Simulation summary

- InScO3 (P3m1, trigonal): DFT-LDA mean electronic dielectric constant ε∞ 5.223